DFT results

According to r2SCAN on HSE06 geometries, Lu on Hf's site next to interstitial Cu in monoclinic HfO2 [P21/c] (charge -1, spin 1/2, about C1 symmetry, nucleus: Hf with 7 O at 2.03 to 2.28 Å, 4.31 Å from the atom with the most spin) (remark: this charge is never the stable one) has a local spin population from Voronoi analysis of 0.021 electrons.
At the DD-PBE0 on HSE06 geometries level, the Al_Hf-W_Hf associate in ZrHfO4 [Pc] (polar orthorhombic phase, Hf and Zr in alternate (001) planes, charge 0, spin 1/2, about C1 symmetry, nucleus: Hf with 7 O at 2.03 to 2.26 Å, 3.79 Å from the atom with the most spin) shows a local spin population from Voronoi analysis of 0.003 electrons.
According to PBEsol on HSE06 geometries, the Si_C-Ti_Si associate in 4H-SiC (4H polytype, charge -1, spin 1/2, on the quasi-cubic site of C and the quasi-cubic site of Si, about Cs symmetry, nucleus: Si with 4 C at 1.84 to 1.89 Å, 3.16 Å from the atom with the most spin, mean of 2 alike) has a local spin population from Voronoi analysis of 0.007 electrons.